Simulation summary

Q: What does PBEsol give for rhombohedral AlNi intermetallic (R-3m, #166)?
A: The density is 5.828 g cm⁻³, the nearest-neighbor distance averaged over all atoms is 2.482 Å, the cell parameter a is 2.702 Å, the lattice parameter c is 11.58 Å and the mean bond length between the Ni site and its 12 nearest neighbours is 2.592 Å.
Measurements on AlNi (Pm-3m) find a density of 5.9 g/cm³ (298 K).

Task: estimate the PBE result for CoAg2Cu (P-6m2) (+1% biaxial strain in the (0001) plane, other dimensions held).
Answer: computed energy gap 0.00 eV